Calculated properties

* B1 PbS, gadolinium incorporated on the lead sublattice, each chemical potential set to the energy per atom of the pure element: r2SCAN+rVV10 with HSE06 band edges (remark: the guest's 4f shell is frozen; not checked against measurements) formation energy with Fermi level in mid gap -4.22 eV, most stable charge with Fermi level in mid gap 1 e
* zircon (ZrSiO$_4$), fluorine incorporated on the oxygen sublattice neighboring an oxygen vacancy defect, charge -1, atom: O with 1 Si at 1.60 Å and 2 Zr at 2.04 to 2.70 Å, 4.2 Å from the defect: r2SCAN ΔSCF (remark: such values missed their lab check) core-level O 1s binding-energy shift (relative to the perfect crystal) -0.88 eV, initial-state part of the O 1s shift (relative to the perfect crystal) -0.84 eV, final-state (screening) part of the O 1s shift (relative to the perfect crystal) -0.04 eV
* As-substituted ZnTe (F-43m, 3.12% As occupancy on the Te site, 5.6×10²⁰ cm⁻³), regular array of uncharged dopant atoms, r2SCAN+rVV10-optimized cell of the undoped host, spin-orbit effects omitted: LAK on r2SCAN geometries (remark: the same calculation in HSE06 missed its lab check) theoretical change in the band gap on doping (between the host-like band edges) -0.059 eV
* orthorhombic antipolar HfO$_2$ (space group No. 61, Pbca) containing scandium on 6.25% and phosphorus on 6.25% of its cation sites, no applied stress, one SQS realization with cell contents Hf$_{28}$Sc$_2$P$_2$O$_{64}$: r2SCAN meta-GGA (remark: not checked against measurements) energy relative to the polar Pca21 phase 10.3 meV per formula unit
* SiO2 on Si(110), Si atom (bonded to 1 H at 1.62 Å, 1 O at 1.62 Å and 2 Si at 2.32 to 2.33 Å; bonded to the added H; 1.1 Å into the Si from the interface) at interstitial H (charge +1; 0.6 Å into the Si from the interface) in a stack: HSE06 ΔSCF (remark: atoms' shifts narrowly missed their lab check; one small model of the interface; the frozen core made Si's shifts 12% too large in test molecules) core-level Si 2p binding-energy shift (relative to the same atom without the defect) 1.23 eV
* the gas-phase oxidative addition Ru(CH2CHCHCH2)(CO)2 + GeH4 → RuH(CH2CHCHCH2)(GeH3)(CO)2: PW6B95-D3(BJ) on a saddle from the learned potential OrbMol-v2 (remark: not checked against measurements; DFT didn't confirm this saddle) transition-state electronic energy relative to the separated reactants (singlet path) 39.5 kJ/mol
* indium zinc oxide (amorphous, 1 In per 1 Zn), O atom (bonded to 3 In and 1 Zn; 3.03 Å from the defect) at an O vacancy (charge +2; the missing O was bonded to 3 In and 1 Zn; nearest metals Zn at 1.8 Å, In at 2.5 Å, In at 2.7 Å, In at 2.7 Å and Zn at 3.0 Å): LAK on r2SCAN geometries (remark: such values missed their lab check; a learned potential made the glass; includes a lasting rearrangement of the glass; the sign means little, as η is near 1) quadrupole coupling C_Q of ¹⁷O -1.30 MHz
* clean Si(001)-2×1, band of the Ge-N stretch of NH2 bonded to Ge (mixed with the wag of NH2 bonded to Ge; one mode per cell) at the reacting site after the step NH3(g) → NH2* + H* (at neighbouring atoms of two dimers in one row (bare Ge and bare Ge)), 2.4 nm² cell: rev-vdW-DF2 (remark: the product may have lower forms) harmonic wavenumber 546 cm-1
* bare Al(111), band of the Mo-F stretch of F bonded to Al and Mo (mixed with the Al-F stretch of F bonded to Al and Mo; the highest in wavenumber of 3 such; one mode per cell) at the reacting site after the step MoF6 → MoF5* + F*, 1.1 nm² cell: rev-vdW-DF2 (remark: the product may have lower forms) mean length of the stretching bonds 2.090 Å
* ZrHfO$_4$ (Pc), chromium incorporated on the hafnium sublattice, polar orthorhombic phase, Hf and Zr in alternate (001) planes, charge -1, spin 3/2, about C1 symmetry, nucleus: Cr with 6 O at 1.94 to 2.21 Å, part of the defect and with the most spin: PBEsol on HSE06 geometries net spin on the atom (in its Voronoi cell) 2.807 electrons
* reaction NiCp(NO)* → Ni(Cp)* + NO* on Al-terminated NiAl(100): r2SCAN+rVV10//rev-vdW-DF2 (remark: this method puts whole depositions too far uphill; an adsorbate's ring lies on the surface, and has nearly left its metal) reaction energy (each species adsorbed separately) -1.72 eV
* HCHO* → CH$_2$* + O* on Ru(0001) precovered with 1.3 dmbd nm⁻², 1.59 nm² cell, dmbd: 2,3-dimethylbutadiene: optB88-vdW//rev-vdW-DF2 (remark: the same calculation in rev-vdW-DF2 missed its lab check on clean surfaces' barriers) activation barrier from the adsorbed reactant 0.87 eV, reverse activation barrier from the separately adsorbed products 1.81 eV